Simulation summary

B3LYP-D4/C-PCM gives the oxidative attack of HO2⁻ on the Si–Si bond of the SiH(SiH3)F–SiH3 cluster model of Si in water (3 additional explicit water molecules, 1 M etchant, stepwise oxidation) (remark: this method missed its lab check; another of the molecules may react from a side branch more easily) a rise in G at 25 °C evaluated between the same two points as the ωB97M-V barrier of 20.6 kJ/mol. LAK on r²SCAN geometries predicts that a Zn atom (bonded to 4 O; 3.91 Å from the defect) at an O vacancy (charge 0; the missing O was bonded to 3 In and 1 Zn; nearest metals In at 1.9 Å, Zn at 2.3 Å, In at 2.4 Å, In at 2.5 Å and Zn at 2.8 Å) in amorphous phase of In-Ga-Zn-O with 2:1:3 cation stoichiometry (remark: such values missed their lab check; a learned potential made the glass; it may ionize in a larger cell) has a ⁶⁷Zn NQCC (C_Q) of -16.7 MHz. r²SCAN+rVV10 gives the reaction Si-O + H2O → Si-OH + H-O of one molecule with one Si-O bond in amorphous TiSi2O6 (at one 1.61 Å bond picked as typical, with the attacked Si bonded to 4 O, and the leaving O to 2 Si at an angle of 134° to the bond, with the molecule beside it, before it reacts) (remark: a learned potential made the glass; other bonds change too) a net atomic charge on the attacked Si (Bader) of 3.25 e, a Bader charge on the leaving O atom of -1.62 e, a Bader charge on the O atom of the molecule of -1.31 e and a net Bader charge on the transferring H of 0.68 e. HSE06 (partly with r²SCAN force constants) + T-matrix and Boltzmann transport predicts that a C-for-O substitution (C_O) in wurtzite ZnO (P6_3mc) (1E20 defects/cm3 of charge +4, C shifted off its lattice site (interstitial-like, adjacent vacancy), phonon scattering by carriers not included) (remark: the same calculation in r2SCAN missed its lab check on dopants that give free carriers; from a small supercell, whose images affect the defect strongly; the longest shear waves are probably too slow; rough, as an atom is too loosely held to be harmonic; the force constants are rough) has an average phonon-defect scattering rate at 0.5 THz due to the mass difference only of 3.9e-05 ns⁻¹ and an average phonon-defect scattering rate at 1 THz due to the mass difference only of 0.00055 ns⁻¹. ωB97M-V//ωB97X-D3(BJ) gives the gas-phase dissociation CoCp(CO)(NCMe)⁻ (in loosely held pieces) → CoCp(CO)⁻ + MeCN (NCMe: acetonitrile) (remark: not checked against measurements; the double hybrid and the other functionals disagree; the ion may have a lower form; spin-contaminated) a dissociation energy at 0 K of 0.49 eV. r²SCAN on HSE06 geometries predicts that the N-Mn pair (N_i–Mn_Ga) in wurtzite GaN (charge +1, spin 2, about Cs symmetry, nucleus: N with 1 N at 1.27 Å, 1 Mn at 1.83 Å and 1 Ga at 1.89 Å, part of the defect, 1.83 Å from the atom with the most spin) (remark: a state with opposed spins is lower; not HSE06's ground state) has a ¹⁴N quadrupole coupling constant e²qQ/h of -1.66 MHz and a site spin magnetisation (Voronoi-cell integration) of 0.363 electrons. r²SCAN-D4/SMD//B3LYP-D4 with no outer waters predicts that the reaction of aqueous [Ca(H2O)9]2+ with Br- to form [CaBr(H2O)6]+ and 3 H2O (remark: the same calculation in ωB97M-V/SMD missed its lab check; the method's mean absolute error on like measurements is 10.1 log units) has a log10 of the stability constant at 25 °C of 5.6. ωB97M-V//ωB97X-D3(BJ) gives the gas-phase dissociative ionization e⁻ + Zr(OMe)4(OMe2) → Zr(OMe)3(OMe2) + OCH3⁺ (rearranged) + 2 e⁻ (remark: not checked against measurements) a 0 K thermochemical limit for the reaction of 12.00 eV. ωB97M-V//ωB97X-D3(BJ) predicts that the gas-phase dissociative ionization e⁻ + Nb(CF3)Cl4 → NbCl4 + CF3⁺ + 2 e⁻ (remark: not checked against measurements) has a 0 K thermochemical limit for the reaction of 10.32 eV. r²SCAN ΔSCF predicts that the vacancy-Zn pair (V_As–Zn_Ga) in zinc-blende GaAs (F-43m) (charge 0, atom: As with 1 Zn at 2.38 Å and 3 Ga at 2.43 to 2.45 Å, 2.4 Å from the defect) (remark: such values missed their lab check; one k-point can split like atoms by about 0.3 eV) has an As 3d core-level shift relative to the perfect crystal of -0.23 eV, an initial-state contribution to the As 3d core-level shift relative to the perfect crystal of -0.26 eV and a ΔE_B(As 3d) due to final-state effects (vs. the pristine host) of 0.03 eV. r²SCAN ΔSCF predicts that the vacancy-Hf pair (V_Ge–Hf_Ge) in quartz-type GeO2 (charge 0, atom: O with 1 Ge at 1.72 Å and 1 Hf at 2.01 Å, 2.0 Å from the defect) (remark: such values missed their lab check) has an O 1s core-level shift relative to the perfect crystal of -1.18 eV, an initial-state contribution to the O 1s core-level shift relative to the perfect crystal of -1.01 eV and a ΔE_B(O 1s) due to final-state effects (vs. the pristine host) of -0.17 eV. PBE0-D3(BJ)//ωB97X-D3(BJ) gives the gas-phase dissociation MgCpCl → MgCl + Cp (remark: not checked against measurements) a D_0 of 3.47 eV.